{"formula": "cubic ordered Zn0.25Cd0.75O", "sg": "P-43m, No. 215", "xc": "PBE0", "remark": "doubtful: it includes the strain energy of another functional's geometry", "energy of mixing from CdO and ZnO in the F-43m structure [meV/atom]": 16.60}